Simulation summary

Task: estimate the r²SCAN result for ZnAuZr2 (Amm2).
Answer: states at Fermi level with spin-orbit coupling 0.92 per eV per atom

Q: What does r²SCAN+U give for lithium iron(III) pyrophosphate (P21)?
A: The bulk over shear modulus is 1.43, the longitudinal sound speed is 6.54 km/s, the transverse sound speed is 3.93 km/s, the mean sound speed is 4.35 km/s, the Debye temperature is 570 K and the minimum lattice thermal conductivity is 1.6 W/(m K).

Task: estimate the r²SCAN+rVV10 result for CsDyMgCl6 (P312) (remark: 4f levels left out).
Answer: calculated band gap 5.92 eV

Task: estimate the r²SCAN result for Zn2CuPt (Pmmn).
Answer: electrons per atom (filled shells, Pt 5d) 9.4, band centre from the Fermi level (filled shells, Pt 5d) -3.67 eV, electrons per atom (filled shells, Cu 3d) 9.8, band centre from the Fermi level (filled shells, Cu 3d) -3.16 eV, electrons per atom (filled shells, Zn 3d) 10 and band centre from the Fermi level (filled shells, Zn 3d) -7.67 eV